DFT results

According to LC-ωPBE-D3(BJ)/SMD//B3LYP-D4, Si–N bond cleavage by HF together with H3O⁺ in the silicon nitride cluster model Si(NH2)(OH)2-N(SiH3)2 in aqueous solution (associative route in 1 M pre-associated etchant with 3 extra explicit solvent waters) (remark: this method missed its lab check; the change with temperature is unreliable; probably overstates the barrier, as another protonated group would leave first; ωB97M-V's Si-N barriers are far below those from measured etch rates) has a common logarithm of the transition-state theory (TST) rate per bond per second with 1 molar pre-associated etchant at 80 °C of 9.5.

At the harmonic transition-state theory on RPBE//rev-vdW-DF2 level, the surface reaction CH3C(CH2)CH3_ads → CH3C(CH2)CH2_ads + H_ads on Al3Sc(111), Al/Sc termination shows a log₁₀ of the forward rate constant kf (s⁻¹) at 200 °C of 4.3, a log₁₀ of the forward rate constant kf (s⁻¹) at 300 °C of 5.6, a log₁₀ of the forward rate constant kf (s⁻¹) at 400 °C of 6.5, a lg(k_rev/s⁻¹) at 300 °C, site-normalised, unit coverages of 6.9 and a log10 of the reactive sticking probability at 300 °C of -11.4.

At the rev-vdW-DF2 level, the Langmuir–Hinshelwood reaction NH3* + F* → NH2* + HF* on the Si termination of PtSi(011) (axis convention b < a < c) (remark: not checked against measurements) shows a reaction energy with each species adsorbed separately of 1.61 eV.

At the rev-vdW-DF2 level, the reaction SiBrCl* → SiCl* + Br* on Si-terminated C49-TiSi2(021) (axes a < c < b) (remark: this method missed its lab check; the surface itself rearranges; no saddle, as the path falls straight to the products) shows a forward barrier on the proposed reaction coordinate, measured from the adsorbed reactant of 0.08 eV.